Simulation summary

Crystal  Space group  Method  Remark  Result  lab value
Mn3As2O8  P-1  PBEsol  not the ground state  enthalpy of formation -1.32 eV per atom  Mn3As2O8 (phase not stated): formation enthalpy = -2366.3 kJ/mol (single crystal, 298.15 K)
IrPt4Ag3  P3m1  PBEsol  -  magnetic moment 0.03 μ_B/atom  -